[PBEsol] NaLiSrBr4 (Cm) (remark: doubtful: the cell and its end members may not have kept one structure): energy of mixing from Li2SrBr4 and Na2SrBr4 in the C2/m structure = 9.006 meV/atom